crystal  space group  case  theory  remark  ω_max(Γ) [cm-1]
ordered GaP0.5As0.5  #8  +1% biaxial strain in the (010) plane  r2SCAN  without LO-TO splitting  360
AsCsK2O4  #121  -  PBEsol  without LO-TO splitting  767
Al2Bi3O9Ti  #164  -  MACE-MPA-0 (machine-learned potential)  without LO-TO splitting  736
Co4Sc5Si  #123  -  PBEsol  without LO-TO splitting  332
C18H10Se4  #2  -  r²SCAN+D3(BJ)  without LO-TO splitting  3203
Ge5Mg3P6Sn  #8  -  PET-OMat-S (machine-learned potential)  without LO-TO splitting  316
Fe3GaIn2  P4/mmm  -  LDA  doubtful: it relaxed to a cell whose proportions differ from the given one's by over 8%; without LO-TO splitting  257
AsInKLi  #160  -  MACE-MPA-0 (machine-learned potential)  without LO-TO splitting  376
Fe5Pt3  #139  -  HSE06  doubtful: the run may have ended in a false, metastable or unconverged electronic or spin state; without LO-TO splitting  252
Cd2CsSb2Tl  #164  -  PBEsol  without LO-TO splitting  129
La4Pd5In  P4/mmm  -  SevenNet-l3i5 (machine-learned potential)  without LO-TO splitting  129
Co2Cu4Pt  #44  -  SevenNet-l3i5 (machine-learned potential)  without LO-TO splitting  277
Br2NbSe  #5  -  MACE-MPA-0+D3(BJ) (machine-learned potential)  doubtful: it relaxed to a cell whose proportions differ from the given one's by over 8%; without LO-TO splitting  249
N2RbV  #227  -  LDA  without LO-TO splitting  1113
Mg2TlY3  #164  -  WC  without LO-TO splitting  233
Co3Hf2Si  #194  -  HSE06  without LO-TO splitting  419